AlH(CH2CHCH2)* dissociation into AlH* and CH2CHCH2* on the Al/Ir-terminated IrAl(110) surface was studied in RPBE//rev-vdW-DF2, where its forward barrier E_a,fwd, referenced to the adsorbed reactant equals 0.60 eV.
Within RPBE//rev-vdW-DF2, the reaction Ni(dmap)2* → Ni(dmap)* + dmap* on Ni-terminated δ-Ni2Si(100) (axes b < a < c) (dmap: 1-dimethylamino-2-propoxide) (remark: DFT didn't follow the whole path) is found to have a forward barrier E_a,fwd, referenced to the adsorbed reactant of 0.52 eV and a transition-state energy relative to the gas-phase reactant of 0.14 eV.